## (001)-oriented Au<sub>2</sub>PtRhBa<sub>8</sub> surface (P2/m, #10), half a layer of Au termination above 2 Ba
DFT (r2SCAN) results
E<sub>vac</sub> − E<sub>F</sub>: 2.87 eV

## (100)-oriented NiNbGe surface (Pnma, #62), Nb termination above Nb
DFT (r2SCAN) results
E<sub>vac</sub> − E<sub>F</sub>: 3.87 eV

## Ba2Ir3PdSb4 (P-4m2), (001) surface, ending in half a plane of Ba over Ir
DFT (r2SCAN) results
E<sub>vac</sub> − E<sub>F</sub>: 1.97 eV

## (101)-oriented RuNdAsO surface (P4/nmm, #129), As termination above RuO
DFT (r2SCAN) results
E<sub>vac</sub> − E<sub>F</sub>: 4.22 eV

## Sr6Mg2N (Fm-3m), (111) surface, ending in Mg over 3 Sr
DFT (r2SCAN) results
E<sub>vac</sub> − E<sub>F</sub>: 3.21 eV

## (10-12)-oriented ordered LaNiSb<sub>0.5</sub>As<sub>0.5</sub> surface (P-6m2, #187), NiSb termination above La
DFT (r2SCAN) results
E<sub>vac</sub> − E<sub>F</sub>: 3.40 eV

## (001)-oriented Zr<sub>5</sub>Sb<sub>3</sub> surface (Pnma, #62), half a layer of Sb termination above Sb
DFT (r2SCAN) results
E<sub>vac</sub> − E<sub>F</sub>: 4.07 eV

## (011)-oriented RhMnGe surface (Ima2, #46), 2 Rh termination above 2 Ge, Mn and Mn
DFT (r2SCAN) results
E<sub>vac</sub> − E<sub>F</sub>: 4.57 eV

## La2MgPd2 (P4/mbm), (201) surface, ending in Pd over La
DFT (r2SCAN) results
E<sub>vac</sub> − E<sub>F</sub>: 2.95 eV

## (111)-oriented perovskite-type Rh<sub>3</sub>LaB surface, B termination above LaRh<sub>3</sub>
DFT (r2SCAN) results
E<sub>vac</sub> − E<sub>F</sub>: 4.25 eV

## Co5Al3 (Cmmm), (110) surface, ending in CoAl over 2 Co
DFT (r2SCAN) results
E<sub>vac</sub> − E<sub>F</sub>: 4.37 eV

## (111)-oriented kappa-AlCo<sub>3</sub>C surface (Pm-3m, #221), half a layer of C termination above Co<sub>3</sub>Al
DFT (r2SCAN) results
E<sub>vac</sub> − E<sub>F</sub>: 4.98 eV

## (010)-oriented BiSr<sub>2</sub>GeS<sub>5</sub> surface (Cmc2<sub>1</sub>, #36), S termination above Bi
r2SCAN+rVV10 results
E<sub>vac</sub> − E<sub>F</sub>: 3.86 eV

## (111)-oriented B20 RuGe surface, Ge termination above 3 Ru
DFT (r2SCAN) results
E<sub>vac</sub> − E<sub>F</sub>: 4.91 eV

## (001)-oriented Pd<sub>3</sub>S surface (Cmcm, #63), Pd<sub>2</sub>S termination above Pd
DFT (r2SCAN) results
E<sub>vac</sub> − E<sub>F</sub>: 5.40 eV

## TmNi4Au (F-43m), (100) surface, ending in Au over 2 Ni
DFT (r2SCAN) results
E<sub>vac</sub> − E<sub>F</sub>: 4.89 eV